Calculated properties

| Compound | System | Theory | Remark | Calculated bandgap energy (of a single domain, on the supercell's k-mesh) [eV] | Calculated bandgap energy (with the walls, on the supercell's k-mesh) [eV] | VBM shift relative to a single domain [eV] | Conduction-band edge shift relative to a single domain [eV] |
|---|---|---|---|---|---|---|---|
| 180° domain wall of (100) orientation in ZrO<sub>2</sub> in its polar orthorhombic Pca2_1 structure | with the tetragonal pattern kept and the polar layers in register, strained across the polar axis by 0% along a and +1.5% along b | HSE06 on r2SCAN+rVV10 geometries | not checked against measurements | 5.53 | 5.44 | 0.01 | -0.09 |